{"formula": "CH₂C(C)CH₂O* + O* → CH₂C(C)CHO* + OH* step on the (10-15) surface of Ru", "xc": "RPBE//rev-vdW-DF2", "remark": "not checked against measurements", "reaction energy at infinite separation of the adsorbed species [eV]": 0.11}
{"formula": "bare molybdenum(110)", "case": "reaction IMe → C5H7N2* + H* (by C-H scission; IMe = 1,3-dimethylimidazol-2-ylidene), cell footprint 1.12 nm²", "xc": "optB88-vdW//r²SCAN+rVV10", "remark": "not checked against measurements", "energy of the adsorbed products relative to the separated reactants, with surface annealing [eV]": -3.46}